| Formula | Symmetry | System | Method | Remark | Result |
|---|---|---|---|---|---|
| AlCl₃I(ads) → AlCl₂I(ads) + Cl(ads) on Al/Cu-terminated η2-CuAl(001) in the b < c < a axis setting | - | - | optB88-vdW//rev-vdW-DF2 | this method puts whole depositions too far uphill | ΔEr (each adsorbed species calculated separately) -0.24 eV |
| amorphous oxide of In and Zn in the atomic ratio 1:3 | - | O atom (bonded to 3 In; 2.91 Å from the defect) at an O vacancy holding two H (charge +2; as one H on metal and a hydroxyl; the missing O was bonded to 1 In and 3 Zn; nearest metals In at 1.9 Å, Zn at 2.2 Å, Zn at 2.2 Å, Zn at 2.3 Å and In at 3.3 Å) | r²SCAN | not checked against measurements; a learned potential made the glass; without the cell's charged background, about 0.2 eV higher per unit of positive charge; with the core hole its sign may differ | initial-state oxygen 1s core-electron binding energy minus its mean value in the film without defects -0.23 eV; initial-state oxygen 1s core-electron binding energy minus that of the same atom without the defect 0.09 eV |
| interstitial O near the interface of amorphous Al2O3 on β-Ga2O3(-201) | - | 4.2 Å into the β-Ga2O3 from interface 1, bonded to 2 O at charge +2, bonded to 3 Ga at charge -2 | HSE06 | one site in one model; this method missed its lab check | isotropic 17O hyperfine splitting constant of the atom bearing the most spin density, in the -1 charge state -45.1 MHz |
| Pt(CO)* on Si-terminated PtSi(011) (b < a < c) at a preadsorbed Pt coverage of 12.7 nm⁻² | - | slab cell with a surface area of 1.58 nm² | rev-vdW-DF2 | this method missed its lab check on clean surfaces; the surface itself rearranges; the layer rearranges into a lower form than its reference; the layer is metastable | energy of formation from Pt(s), CH₄(g), H₂O(g) and H₂(g) 1.07 eV; adsorption energy relative to that on the clean surface (positive = destabilized) -0.12 eV |
| amorphous oxide of In and Ga in the atomic ratio 2:1 | - | O atom (bonded to 3 In and 1 Ga; 3.59 Å from the defect) at an O vacancy (charge +2; the missing O was bonded to 4 In; nearest metals In at 2.2 Å, In at 2.3 Å, In at 2.3 Å, In at 2.5 Å and In at 3.6 Å) | r²SCAN | not checked against measurements; a learned potential made the glass; without the cell's charged background, about 0.2 eV higher per unit of positive charge; with the core hole its sign may differ | initial-state oxygen 1s core-electron binding energy minus its mean value in the film without defects 0.46 eV; initial-state oxygen 1s core-electron binding energy minus that of the same atom without the defect 0.17 eV |
| bare β-Si3N4(0001) | - | Cl atom (bonded to N of the surface) of reacted ClF3 (split into Cl (on N) and 3 × F (on Si)), coverage 0.67 per nm² | r²SCAN ΔSCF on r²SCAN+rVV10 geometries | not checked against measurements; the surface is metastable, as it has a lower form; other products may be lower; less sure, as electrons probably drifted into a level that the hole pulls down | Cl 2p3/2 XPS peak shift in binding energy, referenced to Cl with 3 bonded F neighbours in ClF₃ vapour -6.55 eV; Cl 2p3/2 BE shift due to final-state effects, referenced to Cl with 3 bonded F neighbors in ClF₃ vapor -2.62 eV |
| CdTe (cadmium(II) telluride) | F-43m, No. 216 | Na_i at the Te-terminated core of the 30° Shockley partial, 1/6⟨112⟩ Burgers vector, ⟨110⟩ line direction, (111) glide plane, lowest-energy core among those tried, defects 18.5 Å apart along the line | dielectric-dependent r²SCAN hybrid on r²SCAN geometries | the same calculation in r2SCAN missed its lab check in Si; includes the potential of a charged line, which depends on the cell | dislocation binding energy of the defect with charge +1, positive if attractive 0.84 eV |
| HfSi(210) surface reaction SiHBr₂* → SiHBr* + Br* (Si-terminated slab, cell edges b < c < a) | - | - | r²SCAN+rVV10//rev-vdW-DF2 | not checked against measurements | ΔEr (each adsorbed species calculated separately) -0.29 eV |